r²SCAN run on CsAuCd2 [#160], (01-15) surface finished: surface formation energy = 0.4 J/m^2